formula	space group	case	functional	remark	result
CoNbSi	F-43m, cubic	uniaxial strain ε = +1.5% along [111]	PBEsol+DMFT	-	maximum PM-phase persistent d-shell moment 0.042 Bohr magnetons; maximum instantaneous local moment of a d shell 1.717 Bohr magnetons
AlN4NbW2	P3m1, trigonal	-	PBEsol+DMFT	-	maximum PM-phase persistent d-shell moment 0.055 Bohr magnetons; maximum instantaneous local moment of a d shell 1.623 Bohr magnetons; mass enhancement m*/m 1.021
iron chromium sulfide	C2/m, monoclinic	(001) plane strained biaxially by -2.4%	PBEsol+DMFT	-	maximum PM-phase persistent d-shell moment 0.506 Bohr magnetons; maximum instantaneous local moment of a d shell 2.014 Bohr magnetons; mass enhancement m*/m 1.555
GeIrTi	P-6m2, hexagonal	-	PBEsol+DMFT	-	maximum PM-phase persistent d-shell moment 0.211 Bohr magnetons; maximum instantaneous local moment of a d shell 1.615 Bohr magnetons; mass enhancement m*/m 1.169
Ca2NiPd	Immm, orthorhombic	-	PBEsol+DMFT	-	maximum PM-phase persistent d-shell moment 0.103 Bohr magnetons; maximum instantaneous local moment of a d shell 0.848 Bohr magnetons; mass enhancement m*/m 1.213
CrMnCoSi	F-43m	-	PBEsol+DMFT	-	maximum PM-phase persistent d-shell moment 2.338 Bohr magnetons; maximum instantaneous local moment of a d shell 2.791 Bohr magnetons
AlCu4Ti	Cmmm, orthorhombic	-	PBEsol+DMFT	-	maximum PM-phase persistent d-shell moment 0.175 Bohr magnetons; maximum instantaneous local moment of a d shell 1.662 Bohr magnetons; mass enhancement m*/m 1.143
MoV3	Fm-3m, cubic	-	PBEsol+DMFT	-	maximum PM-phase persistent d-shell moment 0.395 Bohr magnetons; maximum instantaneous local moment of a d shell 1.941 Bohr magnetons; mass enhancement m*/m 1.302
CoPtSi4	P4/mmm, tetragonal	-	PBEsol+DMFT	-	maximum PM-phase persistent d-shell moment 0.020 Bohr magnetons; maximum instantaneous local moment of a d shell 1.281 Bohr magnetons; mass enhancement m*/m 1.042
lutetium nickel borocarbide	I4/mmm, tetragonal	uniaxial strain ε = +0.5% along [001]	PBEsol+DMFT	-	maximum PM-phase persistent d-shell moment 0.058 Bohr magnetons; maximum instantaneous local moment of a d shell 1.050 Bohr magnetons; mass enhancement m*/m 1.171
Au2Nb	P6/mmm, hexagonal	at a pressure of 8 GPa	PBEsol+DMFT	-	maximum PM-phase persistent d-shell moment 0.105 Bohr magnetons; maximum instantaneous local moment of a d shell 1.761 Bohr magnetons; mass enhancement m*/m 1.105
LaCoNiP2	I-4m2	+2% biaxial strain in the (001) plane	PBEsol+DMFT	-	maximum PM-phase persistent d-shell moment 0.459 Bohr magnetons; maximum instantaneous local moment of a d shell 1.443 Bohr magnetons; mass enhancement m*/m 1.471
BaCrO6SrTa	F-43m, cubic	-	PBEsol+DMFT	not the ground state	maximum PM-phase persistent d-shell moment 2.900 Bohr magnetons; maximum instantaneous local moment of a d shell 3.049 Bohr magnetons
BiNiY	P6_3/mmc, hexagonal	-	PBEsol+DMFT	-	maximum PM-phase persistent d-shell moment 0.030 Bohr magnetons; maximum instantaneous local moment of a d shell 0.928 Bohr magnetons; mass enhancement m*/m 1.084
N4Sc4Ti	I4/m, tetragonal	-	PBEsol+DMFT	-	maximum PM-phase persistent d-shell moment 0.163 Bohr magnetons; maximum instantaneous local moment of a d shell 1.442 Bohr magnetons; mass enhancement m*/m 1.103
Fe5Ni3	R32, rhombohedral	-	PBEsol+DMFT	-	maximum PM-phase persistent d-shell moment 2.188 Bohr magnetons; maximum instantaneous local moment of a d shell 2.561 Bohr magnetons